Calculated properties

At the r2SCAN on HSE06 geometries level, As replacing O in cubic In2O3 (charge +2, spin 1/2, about C1 symmetry, nucleus: In with 4 O at 2.06 to 2.17 Å and 1 As at 2.43 Å, 2.43 Å from the atom with the most spin) (remark: this charge is never the stable one; the isotropic part lacks core polarization) shows a ¹¹⁵In isotropic hyperfine constant of -93.4 MHz and an axial hyperfine parameter b for indium-115 (with A∥ = a + 2b) of 3.97 MHz. At the DD-PBE0 on HSE06 geometries level, O on P's site next to interstitial H in zinc-blende InP (F-43m) (charge +1, spin 1/2, about C3v symmetry, nucleus: In with 4 P at 2.55 to 2.56 Å, 6.19 Å from the atom with the most spin, mean of 3 alike) (remark: this charge is never the stable one; the isotropic part lacks core polarization) shows a ¹¹⁵In isotropic hyperfine constant of 90.9 MHz and an axial hyperfine parameter b for indium-115 (with A∥ = a + 2b) of 6.29 MHz.